Compound; Symmetry; Method; Result
PdZnAl4; I41/amd; DFT-r2SCAN; bulk modulus 101 GPa
Ti3AuH3; Pm-3n, cubic; DFT-r2SCAN; "permittivity at 633 nm (ε1) -0.80; permittivity at 633 nm (ε2) 18"
Zr6IrGa2; P-62m, hexagonal; DFT-r2SCAN; mean interband ε2 from 800 to 2500 nm 33
In2RuI8; C2/m, monoclinic; r2SCAN+rVV10; "hole mass (along b) 3.0 m_e; hole mass (at 4° from c) 5.1 m_e; hole mass (at 4° from the normal to the bc plane) 14 m_e"
Zr2Pd3; I4/mmm, tetragonal; DFT-r2SCAN; "nearest neighbours (Zr–Pd) 2.77 Å; nearest neighbours (Pd–Pd) 2.90 Å"
La2Ti4O11; C2/c, monoclinic; DFT-r2SCAN; "mean Bader charge (La) 2.25 e; mean Bader charge (Ti) 2.30 e; mean Bader charge (O) -1.25 e"
MnAsO2At; P21/m; DFT-r2SCAN; mean electron mass 4.20 electron masses
NaAg4F7; P1; DFT-HSE06; computed band gap 1.8 eV